## Ca₂LaPd [Pnma, no. 62]
DFT (r2SCAN) results
net magnetic moment: 0.1 μB/atom

## Lu₂Sc₂NH₄ [P-3m1, no. 164]
DFT (PBE) results
net magnetic moment: 0.0 μB/atom

## LuAgSe2 [P3m1]
hybrid DFT (HSE06) results
net magnetic moment: 0.0 μB/atom

## BaIn₂Te₄ [Cccm, no. 66]
r²SCAN+rVV10 results
net magnetic moment: 0.0 μB/atom

## AgCa₂YS₄ [I4/mmm, no. 139]
hybrid DFT (HSE06) results
net magnetic moment: 0.0 μB/atom

## chalcopyrite AgAlS₂ [I-42d, no. 122]
r²SCAN+D4 results
net magnetic moment: 0.0 μB/atom

## K2Li2Th3P4 [P3m1]
DFT (r2SCAN) results
net magnetic moment: 0.0 μB/atom

## LuIrB₂ [Pnma, no. 62]
DFT (r2SCAN) results
net magnetic moment: 0.0 μB/atom